Calculated properties

[DFT (PBEsol)] Ba2WO5 [C2/c, no. 15]: average nearest-neighbor distance at the 6-coordinate Ba site = 2.631 Å